Simulation summary

[r2SCAN+rVV10] PtY4PTe2 (#10): mean net atomic charge of Y from Bader analysis = 1.76 e, mean net atomic charge of Pt from Bader analysis = -2.26 e, mean net atomic charge of P from Bader analysis = -2.01 e, mean net atomic charge of Te from Bader analysis = -1.40 e
[DFT (r2SCAN)] PdLaCa (#14): mean net atomic charge of Ca from Bader analysis = 1.19 e, mean net atomic charge of La from Bader analysis = 0.62 e, mean net atomic charge of Pd from Bader analysis = -1.81 e
[DFT (r2SCAN)] Al16Pd3Y4 (#123): mean net atomic charge of Y from Bader analysis = 1.39 e, mean net atomic charge of Pd from Bader analysis = -3.38 e, mean net atomic charge of Al from Bader analysis = 0.29 e
[DFT (r2SCAN)] Ga3PdV12 (#47): mean net atomic charge of V from Bader analysis = 0.45 e, mean net atomic charge of Pd from Bader analysis = -1.84 e, mean net atomic charge of Ga from Bader analysis = -1.18 e
[r2SCAN+rVV10] CeK2Sb2S6 (#12): mean net atomic charge of K from Bader analysis = 0.82 e, mean net atomic charge of Ce from Bader analysis = 1.94 e, mean net atomic charge of Sb from Bader analysis = 1.32 e, mean net atomic charge of S from Bader analysis = -1.04 e
[DFT (r2SCAN)] Ti2Zn5Si (Pbam): mean net atomic charge of Ti from Bader analysis = 1.25 e, mean net atomic charge of Zn from Bader analysis = -0.30 e, mean net atomic charge of Si from Bader analysis = -0.99 e
[DFT (r2SCAN)] Zn3Au2Ba (#191): mean net atomic charge of Ba from Bader analysis = 1.22 e, mean net atomic charge of Au from Bader analysis = -0.86 e, mean net atomic charge of Zn from Bader analysis = 0.17 e
[r2SCAN+rVV10] SnAg4Br6 (#8): mean net atomic charge of Ag from Bader analysis = 0.53 e, mean net atomic charge of Sn from Bader analysis = 1.19 e, mean net atomic charge of Br from Bader analysis = -0.55 e
[DFT (r2SCAN)] WPtBaO6 (#149): mean net atomic charge of Ba from Bader analysis = 1.72 e, mean net atomic charge of Pt from Bader analysis = 1.64 e, mean net atomic charge of W from Bader analysis = 3.11 e, mean net atomic charge of O from Bader analysis = -1.08 e
[DFT (r2SCAN)] Au3InSn (P21/m): mean net atomic charge of Au from Bader analysis = -0.52 e, mean net atomic charge of In from Bader analysis = 0.79 e, mean net atomic charge of Sn from Bader analysis = 0.78 e
[DFT (r2SCAN)] MnInZrSe3 (Cmcm): mean net atomic charge of Mn from Bader analysis = 0.92 e, mean net atomic charge of In from Bader analysis = 0.68 e, mean net atomic charge of Zr from Bader analysis = 1.84 e, mean net atomic charge of Se from Bader analysis = -1.14 e
[DFT (r2SCAN)] V2Bi4O11 (#13): mean net atomic charge of Bi from Bader analysis = 2.02 e, mean net atomic charge of V from Bader analysis = 2.26 e, mean net atomic charge of O from Bader analysis = -1.14 e
[DFT (r2SCAN)] VNa2PN4 (#82): mean net atomic charge of Na from Bader analysis = 0.86 e, mean net atomic charge of V from Bader analysis = 2.03 e, mean net atomic charge of P from Bader analysis = 3.57 e, mean net atomic charge of N from Bader analysis = -1.83 e
[DFT (r2SCAN)] Ca3B2S6 (C2/c): mean net atomic charge of Ca from Bader analysis = 1.55 e, mean net atomic charge of B from Bader analysis = 1.75 e, mean net atomic charge of S from Bader analysis = -1.36 e
[DFT (r2SCAN)] Cu4BaGe2 (#65): mean net atomic charge of Ba from Bader analysis = 1.29 e, mean net atomic charge of Cu from Bader analysis = -0.06 e, mean net atomic charge of Ge from Bader analysis = -0.52 e
[DFT (r2SCAN)] NiRbIO6 (#149): mean net atomic charge of Rb from Bader analysis = 0.92 e, mean net atomic charge of Ni from Bader analysis = 1.57 e, mean net atomic charge of I from Bader analysis = 3.57 e, mean net atomic charge of O from Bader analysis = -1.01 e